Within r2SCAN+rVV10//rev-vdW-DF2, Al(C2H5)3 adsorbed on the CO-precovered Al-terminated RuAl(100) surface (7.4 CO/nm²) (periodic surface cell of 1.07 square nanometres) (remark: the same calculation in rev-vdW-DF2 missed its lab check on clean surfaces; the layer rearranges into a lower form than its reference; it binds differently on the clean surface) is found to have a change in adsorption energy from the clean surface (positive if weaker) of 0.46 eV.

Within r2SCAN+rVV10//rev-vdW-DF2, Si3H8 on CH3-covered C54 TiSi2(111) (Si-terminated, initially 10.3 CH3/nm²) (periodic surface cell of 1.36 square nanometres) (remark: the same calculation in rev-vdW-DF2 missed its lab check on clean surfaces; the surface itself rearranges; it may split as it lands; an adsorbed state may be short-lived; the layer has a lower arrangement that the search missed; may include a further rebuilding of the surface; it binds differently on the clean surface) is found to have a change in adsorption energy from the clean surface (positive if weaker) of 0.38 eV.